Simulation summary

formula  symmetry  system  functional  result
L12 Pd$_{3}$Sn (3 1 1) surface  Pm$\bar{3}$m  6.0 Å thick film  DFT (PBEsol)  average nearest-neighbor distance 2.688 Å; slab thickness d between the centres of the outermost atoms 4.632 Å; shortest interatomic distance 2.673 Å
rhombohedral SnHgSe$_{2}$  R3m  sheet, 2L  r²SCAN+D3(BJ)  average nearest-neighbor distance 2.677 Å; thickness between the outermost atoms 13.01 Å; average interlayer distance d 7.961 Å
monoclinic InAlTe$_{3}$ (0 1 0) surface  P2$_{1}$/c  12.2 Å thick film  r2SCAN meta-GGA  average nearest-neighbor distance 2.637 Å; slab thickness d between the centres of the outermost atoms 11.52 Å; shortest interatomic distance 2.519 Å
rhombohedral HgGa$_{4}$As$_{4}$S (11$\bar{2}$0) surface  R3m  6.0 Å thick film  HSE06 hybrid DFT  average nearest-neighbor distance 2.411 Å; slab thickness d between the centres of the outermost atoms 4.507 Å; shortest interatomic distance 2.218 Å
hexagonal CeGa$_{2}$ (11$\bar{2}$0) surface  P6/mmm  8.4 Å thick film  DFT (PBEsol)  average nearest-neighbor distance 2.714 Å; slab thickness d between the centres of the outermost atoms 6.615 Å; shortest interatomic distance 2.454 Å
Ti4Fe2As3  -  (010) film, about 11 Å thick ({10-10} on the underlying hexagonal axes), with Zr for the outermost Ti  DFT (PBEsol)  average nearest-neighbor distance 2.477 Å; thickness between the outermost atoms 10.21 Å; nearest-neighbour distance from a substitution site to the rest of the slab 2.776 Å
rhombohedral FrLuSe$_{2}$ (11$\bar{2}$0) surface  R$\bar{3}$m  4.1 Å thick film  HSE06 hybrid DFT  average nearest-neighbor distance 2.967 Å; slab thickness d between the centres of the outermost atoms 2.989 Å; shortest interatomic distance 2.690 Å
tetragonal LaFeIrSi$_{2}$ (1 0 0) surface  I$\bar{4}$m2  6.1 Å thick film  r2SCAN meta-GGA  average nearest-neighbor distance 2.491 Å; slab thickness d between the centres of the outermost atoms 4.401 Å; shortest interatomic distance 2.317 Å